Computed values

When the delta′-niobium mononitride (10-10) surface [P6_3/mmc] (10.3 Å thick film) is calculated with DFT (PBE), the surface energy is 2.24 J/m². When NiCoAs2 [Pnnm] is calculated with PET-OMat-S (machine-learned potential), the volume is 14.0 Å³ per atom.